- AlInCO in P6<sub>3</sub>mc: GGA-PBEsol single-crystal elastic constant C33 354.5 GPa, single-crystal elastic constant C44 66.12 GPa, VRH Poisson's ratio 0.272, polycrystalline P-wave velocity 7.033 km/s, v<sub>t</sub> (polycrystal) 3.937 km/s, Debye temperature derived from elastic moduli 565.2 K
- ReSSe in P63mc: PBE+D3(BJ) single-crystal elastic constant C33 65.19 GPa, single-crystal elastic constant C44 19.68 GPa